Computed values

rVV10 gives trigonal Ge<sub>2</sub>Ga<sub>2</sub>Te<sub>5</sub> (P-3m1, no. 164) ((0001) biaxial strain, ε = -2.4%) (remark: doubtful) an energy relative to the unstrained cell of 8.167 meV/atom.
HSEsol predicts that GeAs2S2Te2 (Cm) (at 4 GPa) has a calculated band gap of 0.0 eV.
DFT (PBEsol) gives monoclinic ScYAl<sub>2</sub>N<sub>4</sub> (P2/m, no. 10) ((010) biaxial strain, ε = -4.5%) a longest distance from N to its first shell of neighbours of 2.262 Å and a strain normal to the (010) plane of 3.016 %.
PBEsol+D3 predicts that tetragonal Cs<sub>2</sub>SrPbCl<sub>6</sub> (P4/mmm, no. 123) has a hole mass (harmonic mean over directions) of 0.264 m_e.